## InGa₂Sb₃ (indium gallium antimonide) (space group P3m1), silicon atom occupying an antimony lattice site (SiSb) (site 3 of 6), sublattice concentration 1/18
optB86b-vdW results
remark: doubtful: it includes the strain energy of another functional's geometry
substitution energy E_sub: 0.71 eV

## ScMnAlS4 (space group Imma), neutral Sc-on-Mn antisite, 28-atom cell
r²SCAN+rVV10 results
remark: doubtful: the moment doesn't fit the electron count, so bands are partly filled on this k-mesh
total magnetic moment per cell: 4.845 μ_B
largest local magnetic moment (spin contribution): 4.419 μ_B

## intermetallic SrScSn (space group P4/nmm)
PBEsol results
frequency of the lowest Γ-point optical mode (negative values denote imaginary frequencies): 77.67 cm^-1

## Sn₂Te₅ (tin telluride) (space group C2/m), (100) slab, 11.7 Å slab
HISS results
EA: 3.65 eV

## Ga6PAs5 (space group C2)
r²SCAN results
average electron effective mass: 0.06 m_e

## W₂MoSiC₄ (space group P3m1), germanium atom occupying a carbon lattice site (GeC) (next to 3 Mo and 1 W), sublattice concentration 1/16
v2-sregTM results
near-Fermi-level density of states (DOS, window half-width ≈ 0.4 eV): 0.454 states/eV per atom

## intermetallic NiRu₂Cu₂Al₅ (space group Cm)
r²SCAN results
near-Fermi-level density of states (DOS, window half-width ≈ 0.4 eV): 0.447 states/eV per atom

## YSi₃ (yttrium silicide) (space group I4/mmm), arsenic atom occupying a silicon lattice site (AsSi) (site 2 of 2), sublattice concentration 1/24
r²SCAN results
near-Fermi-level density of states (DOS, window half-width ≈ 0.4 eV): 0.342 states/eV per atom